First-principles data

| Compound | Symmetry | Case | Method | Bulk modulus [GPa] | lab value |
|---|---|---|---|---|---|
| Co4 Pt1 | I4/m, No. 87 | - | r²SCAN | 206 | - |
| Y3Ni2RhSb3 | Imm2 | - | r²SCAN | 100 | - |
| Bi33 Ga1 In34 O1 | P1, No. 1 | - | r²SCAN | 28 | - |
| B7 Mg1 | Imma, No. 74 | - | r²SCAN | 190 | - |
| Lu1 S3 Tl1 Zn1 | Cmcm, No. 63 | - | r²SCAN | 35 | - |
| Al2 As1 Cs2 Na1 Se3 | Pnma, No. 62 | - | r2SCAN+rVV10 | 21 | - |
| As4 S3 | R3m, No. 160 | - | r2SCAN+rVV10 | 12 | As4 S3 (β, Pnma): bulk modulus = 17 GPa (298 K, isothermal) |
| O7 Tl2 W2 | P21/c, No. 14 | - | r²SCAN | 58 | - |
| Ga2 Ni1 | Pmm2, No. 25 | - | r²SCAN | 123 | - |
| Sc2Ru4SnTe | P4/mmm | - | r²SCAN | 191 | - |
| Fe3 Nb3 Si2 | R-3m, No. 166 | - | r²SCAN | 191 | - |
| Ba1 K1 O6 Pd1 Ta1 | R3m, No. 160 | - | r2SCAN+rVV10 | 144 | - |
| Cs3 Te4 V1 | Pnma, No. 62 | - | GGA-PBEsol | 12 | - |
| Heusler ScCu2In | Fm-3m, No. 225 | - | r²SCAN | 109 | - |
| In2 S1 Se2 | R-3m, No. 166 | - | r2SCAN+rVV10 | 38 | - |
| Au1 N1 Ta1 Ti1 | R-3m, No. 166 | - | r²SCAN | 209 | - |
| Ba2HfO4 | I4/mmm | - | r2SCAN+rVV10 | 124 | - |
| Cu1 N3 S6 Ti6 | P-31m, No. 162 | - | r²SCAN | 102 | - |
| Al3 Fe2 | I4/mmm, No. 139 | non-spin-polarized | r²SCAN | 172 | - |
| TiSnF8 | Cmmm | - | r2SCAN+rVV10 | 63 | - |
| Sb4 Zr3 | I-43d, No. 220 | - | r2SCAN+rVV10 | 97 | - |
| As1 Cs8 Mo3 O16 | P21, No. 4 | - | r2SCAN+U | 22 | - |
| Mg2 O3 Zn1 | C2/c, No. 15 | - | r2SCAN+rVV10 | 178 | - |
| C2 Pb1 Sn1 Zr3 | P2/m, No. 10 | - | r²SCAN | 121 | - |
| Ag1 Pt2 Si1 | Pnma, No. 62 | non-spin-polarized | r²SCAN | 176 | - |
| Hf1 Li1 N1 O3 Rb1 Sc1 | Pmma, No. 51 | - | r2SCAN+rVV10 | 117 | - |
| Fe2 O11 Pb8 | P4/nnc, No. 126 | - | r²SCAN | 35 | - |
| CaLa2ZrO6 | P21 | - | r²SCAN | 135 | - |
| TlSe-type TlInS2 | I4/mcm | - | r²SCAN | 28 | - |
| F1 H1 Mg1 O11 Si4 V2 | P1, No. 1 | - | r2SCAN+U | 60 | - |
| Hf2AlB6 | P6/mmm | - | r²SCAN | 228 | - |
| Hf2 N1 Sb2 | P-3m1, No. 164 | - | r²SCAN | 44 | - |